Simulation summary

SiO2 (amorphous, surface OH: 4.1 nm⁻²), band of the torsion of OH bonded to Si (the lower in wavenumber of 2 such; one mode per cell) at the reacting site after the step O-H* + SiMe3(OEt) → O-SiMe2(OEt)* + CH4, in-plane cell area of 1.5 nm² / GGA-PBEsol (remark: not checked against measurements; one small patch, and a learned potential made the glass; the product may have lower forms) / surface-normal component of the infrared intensity per cell: 19 km/mol